Calculated properties

rhombohedral NaAlSe₂ (R3m, #160) by PBEsol → elastic stiffness constant C13 18.30 GPa, elastic stiffness constant C33 94.59 GPa, elastic stiffness constant C44 14.81 GPa, Poisson's ratio from the Hill-averaged bulk and shear moduli 0.278, polycrystalline P-wave velocity 4.566 km s⁻¹, polycrystalline transverse sound velocity 2.532 km s⁻¹
tetragonal MnCo₅Sb (P4/mmm, #123) by r²SCAN (remark: doubtful: it relaxed to a cell whose proportions differ from the given one's by over 8%) → volume 13.6 Å^3/atom
rhombohedral NaKF₂ (R3̄m, #166) by PBEsol → lowest zone-center optical phonon frequency (negative if imaginary) 135.1 cm-1, mean electronic dielectric constant ε_∞ 1.991, directionally averaged long-wavelength refractive index 1.411, Δn (n_e − n_o) 0.001
trigonal PtZrSe₃Te (P3m1, #156) by rev-vdW-DF2 → incompressibility 37 GPa